At the rev-vdW-DF2 level, an ordered monolayer of the thiol C12H26S (R-SH → RS* + ½ H2, R = dodecyl) on pristine (10-10) facet of Ru (surface density 3.49 molecules per nm², 2 in each cell) (remark: this kind of calculation missed its lab check) shows a monolayer thickness (top atom of the uncoated surface to top atom of the molecules, excluding H) of 11.2 Å. At the B2GP-PLYP-D3(BJ)//ωB97X-D3(BJ) level, the gas-phase ion-pair formation e⁻ + Pd(NH2)(hfac) → Pd(NH2)⁺ + hfac⁻ + e⁻ (hfac: hexafluoroacetylacetonato) (remark: not checked against measurements) shows a reaction threshold energy from thermochemistry at 0 K of 7.08 eV. According to BEEF-vdW on rev-vdW-DF2 geometries, an ordered monolayer of the amine C6H7N (R-NH2 → RNH2*, R = phenyl) on pristine (100) facet of Cu (remark: not checked against measurements; a small difference, which magnifies errors; at one density or more, not every molecule is bonded to the surface) has an incremental reaction energy per added molecule (3.94 → 4.51 nm⁻², negative if exothermic) of -0.1 eV and an incremental reaction energy per added molecule (4.51 → 5.26 nm⁻², negative if exothermic) of -0.7 eV. At the ωB97X-D3(BJ) level, the gas-phase protolysis Cu(hfac)(vtms) + HI → Cu(vtms)I + Hhfac (Hhfac: hexafluoroacetylacetone (enol), hfac: hexafluoroacetylacetonate, vtms: vinyltrimethylsilane, SiC5H12) shows a Cu–O bond distance (reacting bond, first reactant) of 1.97 Å, a Cu–O Mayer bond order in the first reactant (reacting bond) of 0.84, a q_Hirshfeld(Cu) in the first reactant of 0.46 e, a length of the reacting H–I bond in the second reactant of 1.61 Å and a second-reactant Mayer bond order for the H–I bond that undergoes reaction of 0.99.